Computed values

We ran r2SCAN on CaTi2WO8 [C2/m] and found that its elastic stiffness constant C11 is 118 GPa, its elastic stiffness constant C12 is 60.6 GPa, its elastic stiffness constant C13 is -11.5 GPa, its elastic stiffness constant C22 is 387 GPa, its elastic stiffness constant C23 is 164 GPa and its elastic stiffness constant C33 is 281 GPa.

When NbNiCuIn [F-43m] is calculated with r2SCAN, the elastic stiffness constant C11 is 205 GPa, the elastic stiffness constant C12 is 150 GPa and the elastic stiffness constant C44 is 86.2 GPa.

We ran r²SCAN+rVV10 on AgV2F12 [P-1] and found that its elastic stiffness constant C11 is 33.1 GPa, its elastic stiffness constant C12 is 10.2 GPa, its elastic stiffness constant C13 is 15.0 GPa, its elastic stiffness constant C22 is 50.7 GPa, its elastic stiffness constant C23 is 16.1 GPa and its elastic stiffness constant C33 is 37.1 GPa.

When V12Rh3Ga [Pmmm] is calculated with r2SCAN, the elastic stiffness constant C11 is 412 GPa, the elastic stiffness constant C12 is 124 GPa, the elastic stiffness constant C13 is 128 GPa, the elastic stiffness constant C22 is 406 GPa, the elastic stiffness constant C23 is 131 GPa and the elastic stiffness constant C33 is 402 GPa.

We ran r2SCAN on EuNi5As3 [Cmcm] and found that its elastic stiffness constant C11 is 216 GPa, its elastic stiffness constant C12 is 75.1 GPa, its elastic stiffness constant C13 is 106 GPa, its elastic stiffness constant C22 is 257 GPa, its elastic stiffness constant C23 is 100 GPa and its elastic stiffness constant C33 is 208 GPa.

When N2TeSe2 [C2/m] is calculated with r²SCAN+rVV10, the elastic stiffness constant C44 is 4.7 GPa, the elastic stiffness constant C55 is 1.5 GPa, the elastic stiffness constant C66 is 20.1 GPa, the elastic stiffness constant C15 is 1.0 GPa, the elastic stiffness constant C25 is -1.2 GPa and the elastic stiffness constant C35 is 0.8 GPa.

When Mg2CoCr3S8 [R-3m] is calculated with r2SCAN, the elastic stiffness constant C11 is 149 GPa, the elastic stiffness constant C12 is 68.3 GPa, the elastic stiffness constant C13 is 56.6 GPa, the elastic stiffness constant C33 is 160 GPa, the elastic stiffness constant C44 is 32.7 GPa and the elastic stiffness constant C14 is 12.2 GPa.

We ran r2SCAN on Ba2Pd6ZnGe [C2/m] and found that its elastic stiffness constant C11 is 117 GPa, its elastic stiffness constant C12 is 61.1 GPa, its elastic stiffness constant C13 is 58.6 GPa, its elastic stiffness constant C22 is 115 GPa, its elastic stiffness constant C23 is 60.0 GPa and its elastic stiffness constant C33 is 109 GPa.

We ran r2SCAN on Ba(NO3)Cl [Pnma] and found that its elastic stiffness constant C44 is 16.5 GPa, its elastic stiffness constant C55 is 21.0 GPa and its elastic stiffness constant C66 is 19.9 GPa.

When potassium aluminum molybdate (KAlMo2O8) [P-3m1] is calculated with r2SCAN, the elastic stiffness constant C11 is 139 GPa, the elastic stiffness constant C12 is 58.4 GPa, the elastic stiffness constant C13 is 13.9 GPa, the elastic stiffness constant C33 is 40.2 GPa, the elastic stiffness constant C44 is 24.2 GPa and the elastic stiffness constant C14 is 0.8 GPa.

When Ba2Zn6Si3 [P-62m] is calculated with r2SCAN, the elastic stiffness constant C11 is 95.0 GPa, the elastic stiffness constant C12 is 43.0 GPa, the elastic stiffness constant C13 is 31.8 GPa, the elastic stiffness constant C33 is 122 GPa and the elastic stiffness constant C44 is 43.2 GPa.

When Y2PdZn3 [Pmm2] is calculated with r2SCAN, the elastic stiffness constant C11 is 88.2 GPa, the elastic stiffness constant C12 is 53.2 GPa, the elastic stiffness constant C13 is 61.9 GPa, the elastic stiffness constant C22 is 145 GPa, the elastic stiffness constant C23 is 70.8 GPa and the elastic stiffness constant C33 is 144 GPa.